First-principles data

Boltzmann equation in PET-MAD, on a structure that the potential relaxed and DFT didn't gives monoclinic AgCaWReO₈ [P2/c] (temperature: 300) a share of the lattice thermal conductivity that is tunnelling between modes at 300 K by the Boltzmann equation in a learned potential of 37.57 %, a share of the heat-carrying phonons' scattering that is by four-phonon collisions at 300 K by the Boltzmann equation in a learned potential of 10.6 %, a free path beyond which half of the heat is carried at 300 K by the Boltzmann equation in a learned potential of 2.9 nm, a lattice thermal conductivity along a at 300 K by the Boltzmann equation in a learned potential of 0.96 W/(m K), a lattice thermal conductivity along b at 300 K by the Boltzmann equation in a learned potential of 0.75 W/(m K) and a lattice thermal conductivity along c at 300 K by the Boltzmann equation in a learned potential of 1.19 W/(m K).